DFT results

Task: estimate the r²SCAN+D3(BJ) result for monoclinic AlAs₃GaIn₃P₂ (Cm, no. 8) (remark: doubtful: it includes the strain energy of another functional's geometry).
Answer: energy of mixing from In4AlP2As3 and Ga4AlP2As3 in the Cm structure 8.031 meV/atom

Task: estimate the PBE0 result for monoclinic AlAs₃Ga₃InP₂ (Cm, no. 8) (remark: doubtful: it includes the strain energy of another functional's geometry).
Answer: energy of mixing from In4AlP2As3 and Ga4AlP2As3 in the Cm structure 6.730 meV/atom